Computed values

* MgCdZn2Te4 [R3m], neutral Mg vacancy, 32-atom cell, from the pure elements: r²SCAN+D3(BJ) (remark: doubtful: it includes the strain energy of another functional's geometry) energy of formation 3.99 eV
* rhombohedral P4 Sb1 Y5 [R-3m]: DFT (r2SCAN) average volume per atom 24.1 A^3/atom